DFT results

At the r²SCAN+rVV10 level, orthorhombic CaCl₂ [Pnnm] shows a calculated band gap of 6.03 eV. Experiment gives CaCl2 (Pnnm) a band gap of 10.5 eV (single crystal, XPS and quantum yield).
According to hybrid DFT (HSE06), RbPbF3 [Pmmn] has a calculated band gap of 5.33 eV.